DFT results

We ran DFT-r2SCAN on a Si dangling bond (backed by three N) with P in place of the Si near the interface of SiO2 on Si3N4 (model 2) (2.3 Å into the a-Si₃N₄ from interface 1) (remark: one site in one model; one charge is only metastable; the glass itself may hold the carrier; the same calculation in HSE06 missed its lab check) and found that its transition level above valence band of amorphous Si3N4 (+1/0) is -0.42 eV.

We ran DFT-HSE06 on V_Ga near the Si₃N₄/Al₀.₂₅Ga₀.₇₅N interface on the polar faces of Al₀.₂₅Ga₀.₇₅N (IF 1, metal-face (0001) Al₀.₂₅Ga₀.₇₅N against Si₃N₄, depth 0.7 Å in Al₀.₂₅Ga₀.₇₅N, NN: 4 N) (remark: one site in one model; this method missed its lab check) and found that its transition level above valence band of amorphous Si3N4 (-2/-3) is 2.09 eV and its transition level below conduction band of amorphous Si3N4 (-2/-3) is 2.36 eV.